Computed values

Compound, Symmetry, System, Theory, Result
Mg2Cd6S5Se3, P3m1, -, PET-OMat-S (machine-learned potential), bulk modulus B 50 GPa
Nb2WMoSe8, Pmm2, "+2.25% uniaxial strain along [100], other dimensions held", r2SCAN+D3(BJ), average nearest-neighbor distance 2.561 Å; minimum first-shell distance around Nb 2.579 Å; maximum distance from Nb to its first-shell neighbors 2.592 Å
hexagonal Ge2Si, #194, -, DFT (PBEsol), theoretical band gap 0.00 eV
tetragonal La5YSe4, #87, -, SG4, density of states within about 0.2 eV of the Fermi energy 0.969 states/eV per atom